Calculated properties

1. Sr-doped monoclinic Hf0.75Zr0.25O2 (P21/c) with Sr on 6.25% of cation sites and charge-compensating vacancies on 3.12% of O sites, zero stress, one Hf23Zr7Sr2O62 special quasirandom structure (SQS): r2SCAN+rVV10 mean atomic charge of Hf from Bader analysis 2.71 e
2. Lu + Ta system (two neutral atoms in free space), lowest unrestricted SCF solution located: scalar-relativistic LDA (remark: unlike r2SCAN's) net number of unpaired electrons at 0.45 Å 2, net number of unpaired electrons at 1.4 Å 2, net number of unpaired electrons at 1.5 Å 2, net number of unpaired electrons at 1.6 Å 2, net number of unpaired electrons at 1.8 Å 2
3. the reaction cyclo[C(CH3)(SiCl3)CHCHCHCH]* → (MeCp)* + SiCl3* on Sc/Si-terminated ScSi(010) (axes c < a < b): optB88-vdW//rev-vdW-DF2 (remark: not checked against measurements) reaction energy for separately adsorbed reactants and products -3.02 eV
4. diamond cubic Si (Fd-3m), Ga on Si's site next to In on Si's site, net spin 1 μB at charge -1 and 0 μB at charge -2: HISS (remark: the pair isn't bound at some charges; such values missed their lab check) emission FWHM at 0 K for hole capture in charge state -2 0.16 eV
5. amorphous oxide with a metal composition of In:Ga:Zn = 2:1:1, O atom (bonded to 3 In and 1 Zn; to 2 In and 1 Zn without the defect; 2.90 Å from the defect) at interstitial H (charge -1; as H on metal; nearest metals In at 1.8 Å, In at 2.7 Å, Zn at 2.8 Å, Zn at 2.9 Å and Zn at 3.5 Å): r2SCAN (remark: such values missed their lab check; a learned potential made the glass; usually not the lowest form at this charge) ¹⁷O quadrupole coupling C_Q (eQV_zz/h) 3.93 MHz, quadrupolar asymmetry parameter ηQ 0.70
6. cubic BN, substitutional C on the B site adjacent to substitutional O on the N site, charge -1, spin 1/2, about Cs symmetry, nucleus: N with 4 B at 1.54 to 1.59 Å, 2.42 Å from the atom with the most spin: HSE06 p-projected spin magnetization within the atom's PAW sphere 0.007 electrons
7. amorphous oxide of In and Ga in the atomic ratio 3:1, O atom (bonded to 4 In; 2.98 Å from the defect) at an O vacancy (charge 0; the missing O was bonded to 4 In; nearest metals In at 1.8 Å, In at 2.0 Å, In at 2.4 Å, In at 2.6 Å and In at 3.3 Å): HSE06 on r2SCAN geometries (remark: such values missed their lab check; a learned potential made the glass; it may ionize in a larger cell) ¹⁷O quadrupole coupling C_Q (eQV_zz/h) -2.67 MHz
8. bare β-Ga2O3 (010) surface, surface O atom (bonded to 2 Ga, and to Hf of the adsorbate; 0.1 Å below the adsorbate-free surface's top heavy atom) beside intact adsorbed HfCl4, adsorbed at an areal density of 0.73/nm²: HSE06 ΔSCF on r2SCAN+rVV10 geometries (remark: its lab check passed, but had no case like this; the surface is metastable, as it has a lower form; at best metastable, as a reacted form is lower; a bond of the surface opens) O 1s core ionization energy (relative to the vacuum level of the surface with no adsorbate, calibrated using one experimental peak) 536.78 eV, O 1s core-level shift with respect to the substrate line 0.48 eV
9. (2×2) reconstruction of clean InP(111)A, reaction SiH4(g) → SiH3* + H* (dissociative adsorption; SiH3 goes to the P atom and H to the In atom) at two bonded surface atoms (bare In and bare P), 1.80 nm² slab cell: transition-state theory on RPBE//r2SCAN+rVV10 (remark: r2SCAN+rVV10 missed its lab check on barriers) log10 r (r in s⁻¹ per free site), from the gas phase at 1 Torr and 400 °C -6.9, log10 r (r in s⁻¹ per free site), from the gas phase at 1 Torr and 550 °C -5.0, log10 r (r in s⁻¹ per free site), from the gas phase at 1 Torr and 700 °C -3.7
10. near-interfacial O vacancy in the Al2O3/In0.5Ga0.5As(001) heterostructure (As-terminated substrate), 1.8 Å into the amorphous Al2O3 from interface 1, the upper As-terminated (001) face of In0.5Ga0.5As against Al2O3, total charge +2, reaction: H in the O vacancy + H on a nearby anion → the vacancy + H2: HSE06 (remark: one path at one site in one model; the H2 is bound to the site; the reactants have a lower arrangement; not checked against measurements) forward barrier height 0.56 eV, total-energy change from initial to final state 0.23 eV
11. Ge:Hf0.25Zr0.75O2 in the antipolar Pbca phase, 3.12 cation% Ge, zero stress, one Zr24Hf7GeO64 special quasirandom structure (SQS): r2SCAN+rVV10 cell volume normalised by the number of cation sites 33.29 Å3
12. polar orthorhombic HfO2 (Pca21, #29), substitutional Al on the Hf site adjacent to substitutional Si on the Hf site, charge -1, C1 symmetry, local vibrational mode: the highest of 3, mainly a stretch of O-Si: RPBE at r2SCAN's lattice (remark: its lab check passed, but had no case like this) harmonic vibrational frequency 887 cm⁻¹
13. reaction Rh(Me-amd)(CO)2* → Rh(CH3NC(CH3)NCH2)(CO)2* + H* on Rh(111) precovered with 7.6 CO per nm², 1.57 nm² cell, Me-amd: N,N'-dimethylacetamidinate: harmonic transition-state theory on optB88-vdW//rev-vdW-DF2 (remark: the same calculation in rev-vdW-DF2 missed its lab check on clean surfaces' barriers; any barrier to entering the layer is left out; may be too fast, as any rise to the separated fragments isn't counted) log10 of the reactive sticking coefficient at 300 °C, neglecting site blocking by the layer 0.0
14. cobalt precursor CCTBA adsorbed on a clean aluminum (111) surface, coverage 0.91 per nm², reacted: 2 of its O on 2 Al, 2 of its Co on 1 Al, 2 of its C on 1 Al, rearranged, and in the adsorbate 1 C-C bond formed, and in the surface 6 Al-Al bonds opened: vdW-DF2 (remark: the same calculation in r2SCAN+rVV10 missed its lab check; other products may be lower) reaction energy for chemisorption from the gas, with reaction at the surface (negative = exothermic) -1.51 eV
15. cubic GaAs, substitutional O on the As site adjacent to H at an interstitial site, total magnetic moment 0 μB for q = +2 and 1 μB for q = +1: r2SCAN (remark: one charge is never the lowest (negative U); this method missed its lab check) ε(+2/+1) − Ev 0.27 eV, Ec − ε(+2/+1) 0.68 eV
16. SiC (F-43m, #216), F on C's site at the C core of the Lomer edge dislocation, Burgers vector 1/2⟨110⟩, line along ⟨110⟩, glide plane (001), core structure: 5/7 ring, one defect per 12.3 Å of line: r2SCAN (remark: an electronic state is unsure; the crystal between the cell's cores is strongly sheared) shortest interatomic distance from F in the bulk crystal (charge state +2) 1.79 angstrom, Löwdin atomic charge on F in the bulk (q = +2) -0.43 e, Hirshfeld moment on the F atom in the bulk crystal (q = +2) 0.05 μB